DFT-r2SCAN gives BiMg2RhO6 [R3, #146] a K0 of 161 GPa. DFT-r2SCAN predicts that Mn3Pd12Te [P4/mmm, #123] has a Drude plasma frequency of 3.48 eV, an rms Fermi velocity ⟨v_F²⟩^(1/2) of 3.26 ×10⁵ m/s, an electrical resistivity times electron MFP of 16.4 ×10⁻¹⁶ Ω m², a smallest intraband plasma frequency of 2.76 eV, a largest intraband plasma frequency of 3.79 eV and a figure of merit ρλ along the optimal transport axis of 14.0 ×10⁻¹⁶ Ω m². DFT-r2SCAN predicts that Mg3Pd3Ga [R-3m] has a Drude plasma frequency of 5.66 eV, an rms Fermi velocity ⟨v_F²⟩^(1/2) of 7.13 ×10⁵ m/s, an electrical resistivity times electron MFP of 12.3 ×10⁻¹⁶ Ω m², a smallest intraband plasma frequency of 5.63 eV, a largest intraband plasma frequency of 5.73 eV and a figure of merit ρλ along the optimal transport axis of 12.3 ×10⁻¹⁶ Ω m². r2SCAN + spin-orbit coupling gives Ti4VGa3 [I4/mcm, #140] an orbital moment of Ti for c-axis magnetisation of -0.008 μ_B, an orbital moment of V for c-axis magnetisation of -0.023 μ_B, a Ti orbital moment for magnetization along the a axis of -0.009 μ_B and a V orbital moment for magnetization along the a axis of -0.019 μ_B. DFT-r2SCAN gives TaNi3Pt4 [I4/mmm] a DOS at EF with SOC of 0.69 per eV per atom and a cohesive energy with SOC of 5.62 eV per atom. DFT-r2SCAN gives Li3Ca2OsO6 [C2/m, #12] an E_form of -2.2 eV per atom. DFT-r2SCAN gives Mg5AgIn6 [Immm] a n(Ag 4d) per atom summed over filled states of 9.8, a centroid of the occupied Ag 4d PDOS (EF = 0) of -5.16 eV, a n(In 5s) per atom summed over filled states of 1.4, a centroid of the occupied In 5s PDOS (EF = 0) of -5.45 eV, a n(In 5p) per atom summed over filled states of 2.7 and a centroid of the occupied In 5p PDOS (EF = 0) of -3.12 eV. r2SCAN+rVV10 predicts that C11H13Cl2N3OPt [P-1, #2] has a conduction-band effective mass at 10° from [101] of 3.9 m_0, a conduction-band effective mass at 7° from [10−1] of 4.9 m_0 and an electron effective mass at 7° from the normal to the ac plane of 40 m_0.